DFT results

LaBiAl2O6 (No. 155), (0001) biaxial strain, ε = -1%
functional: r2SCAN
calculated bandgap energy: 3.27 eV

TiO2 (No. 227)
functional: HSE06
calculated bandgap energy: 4.95 eV
experiment: TiO2 (phase not stated): band gap = 3.1 eV (approximate)